crystal, space group, case, method, magnetic moment [μB/atom], measured
Hf6TaCr3B8 (hafnium tantalum chromium boride), "P6/mmm, hexagonal", -, DFT (PBE), 0.07, -
TiVMn2B2, Fmm2, +4.5% shear strain between [010] and [100], DFT (PBEsol), 0.10, -
Ti5Cr2Rh intermetallic, "I4/mcm, tetragonal", -, DFT (PBE), 0.13, -
hcp cobalt, -, -1% equibiaxial strain in (0001), DFT (PBE), 1.57, unstrained Co (P63/mmc): saturation moment per atom = 1.73 μB (bulk value)
FePtPdNi intermetallic, "Pmmm, orthorhombic", -, rSCAN, 1.27, -
Sc2RuFe3 intermetallic, "P63/mmc, hexagonal", -, DFT (PBE), 0.72, -
FeMoAs2 (iron molybdenum arsenide), "Pmn21, orthorhombic", -4.5% equibiaxial strain in (100), DFT (PBE), 0.49, -
Co2Si, Pnma, -, DFT (PBEsol), 0.14, -